First-principles data

Within r²SCAN, a neutral Rh vacancy (11-fold site) in YRh4Ga2Al (R-3m) (32-atom cell, from the pure elements) is found to have a formation enthalpy of 1.0 eV.
Within HSEsol, a (100)-oriented slab of BaInP (about 8 Å thick (on the ordered crystal's own axes), with Sr for the outermost Ba) (remark: doubtful) is found to have an electronic DOS in a window of about ±0.2 eV centered on the Fermi energy of 0.228 states/eV per atom.